Calculated properties

1. Pb$_{2}$CSe$_{2}$ (I-4m2, tetragonal), P dopant on a C site, 1 in 5: SevenNet-0 (machine-learned potential) (remark: doubtful: it includes the strain energy of another functional's geometry) substitution energy -2.6 eV
2. NiPt$_{2}$ (P-3m1, trigonal): DFT-PBEsol DOS near E$_{F}$ (about ±0.2 eV) 1.534 states/eV per atom, average Fermi velocity 3.419 10⁵ m/s, spin polarization near E$_{F}$ -48.13 %, largest local magnetic moment (spin contribution) 0.878 μB
3. Zn$_{5}$SSe$_{4}$ (Cm, monoclinic), neutral Se vacancy (site 1 of 4), 30-atom cell, from the pure elements: SevenNet-0 (machine-learned potential) ΔE$_{f}$ 3.5 eV
4. Al$_{4}$AuPd (R-3m, rhombohedral): PET-OMAD-S (machine-learned potential) formation energy from the elements -0.5 eV per atom
5. 2H-MoS2 (P63/mmc), Cl substituting for S, under +3.6% of biaxial strain in the (0001) plane, 1 in 16: DFT-PBE (remark: doubtful: it includes the strain energy of another functional's geometry) substitution energy 1.1 eV
6. Al$_{4}$In$_{4}$As$_{3}$Sb$_{5}$ (Cm, monoclinic), neutral As vacancy (site 2 of 3), 48-atom cell: DFT-PBEsol avg. 1NN radial relaxation around the defect (+ outward, − inward) -0.101 Å, largest host-atom relaxation distance 0.831 Å
7. InCuSTe(11-20) slab (R3m, rhombohedral), 8.4 Å film: DFT-PBEsol mean nearest-neighbour distance 2.399 Å, geometric slab thickness excluding atomic radii 7.316 Å, minimum interatomic distance 2.222 Å
8. AlInPAs (Pm, monoclinic): DFT-PBEsol computed widest DOS gap near the Fermi level E$_{F}$ 0.955 eV, computed energy gap between occupied and unoccupied states 0.955 eV